{"formula": "amorphous InGaZnO4 surface with OH at an areal density of 6.9 nm⁻²", "case": "Ga atom (bonded to 3 C, and to O of the surface) of intact adsorbed GaEt3, adsorbate coverage of 0.86 per nm²", "xc": "r²SCAN ΔSCF on r²SCAN+rVV10 geometries", "remark": "its lab check passed, but had no case like this; one small patch, and a learned potential made the glass; the surface is metastable, as it has a lower form; its calibration, in a metal, may not carry over", "Ga 2p3/2 binding energy (referenced to the vacuum level of the adsorbate-free surface, calibrated to one measured line) [eV]": 1120.81}